Simulation summary

tetragonal Sr2SbH [P4/nmm, No. 129] | r2SCAN + spin-orbit coupling | energy separation of the spin-split valence bands: 0.00 meV | valence-band spin-splitting coefficient α: 0.00 eV Å | conduction-band spin splitting: 0.00 meV | spin-splitting parameter α of the conduction band: 0.00 eV Å
tetragonal Sc4In [I4/m, No. 87] | r²SCAN | mean Bader charge on scandium atoms: 0.65 e | mean Bader charge on indium atoms: -2.27 e
orthorhombic BaLa2MgO5 [Immm, No. 71] | r²SCAN | energy above the convex hull: 20 meV/atom | cohesive energy Ec: 6.18 eV atom⁻¹ | theoretical density: 6.15 g/cm³
rhombohedral AgIn4SbSe8 [R3m, No. 160] | r2SCAN+rVV10 | Ag 4d partial density of states at the Fermi level per eV per Ag atom: 0.022 | In 5s partial density of states at the Fermi level per eV per In atom: 0.007 | In 5p partial density of states at the Fermi level per eV per In atom: 0.006 | Sb 5s partial density of states at the Fermi level per eV per Sb atom: 0.19 | Sb 5p partial density of states at the Fermi level per eV per Sb atom: 0.026 | Se 4p partial density of states at the Fermi level per eV per Se atom: 0.10
orthorhombic Li3MnN2 [Cmcm, No. 63] | r²SCAN | Vzz at the Mn nucleus: 4.54 ×10²¹ V/m² | ηQ(Mn): 0.11 | Mn quadrupolar coupling magnitude: 36.2 MHz | frequency of the uppermost Mn NQR line: 10.8 MHz
RaBe2H6 [C2/c] | r2SCAN shifted to the HSE06 gap | n∞: 1.88 | high-frequency dielectric constant: 3.53 | RI at 589 nm: 1.92 | birefringence in the long-wavelength limit: 0.069 | optical birefringence at 589 nm: 0.075 | V-number: 28
hexagonal SrRh2Zn3 [P6/mmm, No. 191] | r²SCAN | Vzz at the Sr nucleus: 15.3 ×10²¹ V/m² | ηQ(Sr): 0.00 | Sr quadrupolar coupling magnitude: 113 MHz | frequency of the uppermost Sr NQR line: 18.8 MHz | Vzz at the Rh nucleus: 2.35 ×10²¹ V/m² | ηQ(Rh): 0.00
Rb3NaNp3S8 [R-3m] | r2SCAN+rVV10 | NN Np–S separation: 2.68 Å | NN Na–S separation: 2.87 Å | NN Rb–S separation: 3.28 Å
hexagonal CsPdH3 [P6_3/mmc, No. 194] | r²SCAN | theoretical band gap: 0.00 eV
monoclinic MnAsO4·H2O [C2/c, No. 15] | r2SCAN+U shifted to the HSE06 gap | index of refraction at 589 nm for light polarized 50° from the c-axis: 1.74 | index of refraction for b-polarized light (589 nm): 1.85 | refractive index at 589 nm for light polarized at 28° to a: 1.92
Ba2CoTeO6 [C2/m] | r2SCAN+U | conduction-band density-of-states effective mass: 0.46 m₀ | 300 K effective density of conduction-band states NC: 7.7e+18 per cm³ | energy of the next same-spin conduction band above the lowest conduction band: 0.43 eV | hole effective mass: 9.1 m₀ | density-of-states mass md* for holes: 7.6 m₀ | effective density of states in the valence band at 300 K: 5.2e+20 per cm³
tetragonal Fe2Rh4ZnAl [P4/mmm, No. 123] | r²SCAN | total magnetic moment per atom: 1.13 μB per atom
hexagonal Ba(OH)Br [P6_3mc, No. 186] | HSE | theoretical direct gap Eg^dir: 5.84 eV | theoretical E_gap with SO coupling: 5.68 eV | theoretical smallest direct gap including spin–orbit coupling (SOC): 5.68 eV
monoclinic La8AuIn2 [C2/m, No. 12] | r²SCAN | unscreened Drude plasma energy: 2.03 eV | lowest principal unscreened plasma frequency: 1.83 eV | lowest plasmon frequency: 11.36 eV | −Re(ε)/Im(ε) at a wavelength of 633 nm: 0.35 | solar absorptance αs (opaque): 36 % | visible light transmittance of a 10 nm film: 21 %
triclinic C11H11CaNO7 [P-1, No. 2] | r²SCAN | r2SCAN band gap without spin-orbit coupling: 2.27 eV
Ba4CaSb3O12 [Im-3m] | r²SCAN | bulk elastic modulus: 132 GPa
monoclinic Cu3Zn7 [C2/m, No. 12] | r²SCAN | CIELAB lightness: 89 | CIELAB a*: 0.00 | b*: 1 | CIE 1976 a,b chroma: 1
tetragonal Y2Mg2Ag [I4/mmm, No. 139] | r²SCAN | ε1 at 633 nm: -8.0 | imaginary dielectric function ε2(633 nm): 17
PbIn2O5 [Cmcm] | r²SCAN | Vzz at the Pb nucleus: 20.7 ×10²¹ V/m² | ηQ(Pb): 0.43 | Vzz at the In nucleus: 2.87 ×10²¹ V/m² | ηQ(In): 0.47 | In quadrupolar coupling magnitude: 53.5 MHz | frequency of the uppermost In NQR line: 8.76 MHz
orthorhombic La5Y2In [Fmm2, No. 42] | r²SCAN | La 5d partial density of states at the Fermi level per eV per La atom: 1.28 | La 4f partial density of states at the Fermi level per eV per La atom: 0.16 | Y 4d partial density of states at the Fermi level per eV per Y atom: 1.25 | In 5s partial density of states at the Fermi level per eV per In atom: 0.033 | In 5p partial density of states at the Fermi level per eV per In atom: 0.63
orthorhombic FePt2 [Cmcm, No. 63] | r²SCAN | theoretical E_gap with SO coupling: 0.00 eV
orthorhombic LiB(OH)4 [Pbca, No. 61] | r²SCAN | energy separation between the two highest valence bands: 0.00 eV
BaAuZn2Sn [I4mm] | r²SCAN | Sn 5s orbital occupancy per atom: 1.7 | occupied Sn 5s band centre relative to EF: -7.31 eV | Sn 5p orbital occupancy per atom: 3.9 | occupied Sn 5p band centre relative to EF: -2.31 eV
monoclinic KTl3In2I6 [C2/m, No. 12] | r2SCAN + spin-orbit coupling | energy separation of the spin-split valence bands: 0.00 meV | valence-band spin-splitting coefficient α: 0.00 eV Å | conduction-band spin splitting: 0.00 meV | spin-splitting parameter α of the conduction band: 0.00 eV Å
tetragonal TlCu2S2 [I4/mmm, No. 139] | r²SCAN | bulk elastic modulus: 47 GPa
orthorhombic ZrVMo14 [Cmmm, No. 65] | r²SCAN | ε2 at 0.5 eV excluding the intraband (Drude) term: 50 | ε2 at 0.75 eV excluding the intraband (Drude) term: 33 | ε2 at 1 eV excluding the intraband (Drude) term: 34 | ε2 at 1.25 eV excluding the intraband (Drude) term: 37 | ε2 at 1.5 eV excluding the intraband (Drude) term: 34 | ε2 at 2 eV excluding the intraband (Drude) term: 30
cubic ScNiZnIn [F-43m, No. 216] | r²SCAN | mean Bader charge on scandium atoms: 1.45 e | mean Bader charge on nickel atoms: -0.90 e | mean Bader charge on zinc atoms: -0.40 e | mean Bader charge on indium atoms: -0.15 e
ScTiCo [P-62m] | r²SCAN | plasma frequency: 2.87 eV | rms electron group velocity at EF: 2.12 ×10⁵ m/s | ρ0 × λ: 14.1 ×10⁻¹⁶ Ω m² | smallest principal plasma frequency: 2.26 eV | maximum plasma energy ħω_p: 3.80 eV | resistivity–mean free path product along the best axis: 7.73 ×10⁻¹⁶ Ω m²
Sc2RhPt [P4/mmm] | r²SCAN | Fermi-level density of states: 0.48 per eV per atom
monoclinic GeRuTe [P2_1/c, No. 14] | r²SCAN | Bader volume averaged over Ge sites: 16.8 Å³ | Bader volume averaged over Ru sites: 17.3 Å³ | Bader volume averaged over Te sites: 24.1 Å³
cubic Rb2KMnH6 [Fm-3m, No. 225] | r²SCAN | opposite-spin valence band edge below the VBM: 1.40 eV | spin splitting between the conduction band edges: 0.16 eV
CaNiP2O7 [P21/c] | r2SCAN+U | stiffness matrix element C11: 208 GPa | stiffness matrix element C12: 91.5 GPa | stiffness matrix element C13: 71.8 GPa | stiffness matrix element C22: 179 GPa | stiffness matrix element C23: 54.5 GPa | stiffness matrix element C33: 196 GPa